{"formula": "O vacancy near the interface of SiO2 with the polar basal-plane faces of 4H-SiC, model 3", "case": "0.8 Å into the amorphous SiO2 from interface 1, the Si face, (0001), of 4H-SiC against SiO2, at a site bonded to 2 Si", "xc": "HSE", "remark": "one site in one model; the carrier is trapped on other atoms nearby; this method missed its lab check", "U_eff (q = 0) [eV]": 4.61}